Q: What does r2SCAN give for Mg<sub>2</sub>TiTaN<sub>4</sub> in P2/m?
A: The Fermi-level density of states g(E<sub>F</sub>) in the presence of SOC is 0.25 per eV per atom and the atomization energy per atom with SOC is 5.78 eV/atom.

Q: What does r2SCAN give for WFe<sub>4</sub>Ge in Imma?
A: The Fe-site μ<sub>spin</sub> magnitude (incl. SOC) is 2.56 Bohr magnetons.

Task: estimate the r2SCAN result for Y3CoAl3 in C2/m.
Answer: minimum cobalt–aluminum bond distance d<sub>min</sub> 2.43 Å, Al–Al nearest-neighbor distance 2.71 Å, minimum yttrium–cobalt bond distance d<sub>min</sub> 2.86 Å and minimum yttrium–aluminum bond distance d<sub>min</sub> 3.06 Å

Task: estimate the r²SCAN shifted to the HSE06 gap result for Ca<sub>2</sub>NiCoN<sub>2</sub> in Pmmm.
Answer: refractive index along the a axis at 589 nm 3.99, refractive index n<sub>b</sub> at 589 nm 1.07 and refractive index along the c axis at 589 nm 2.64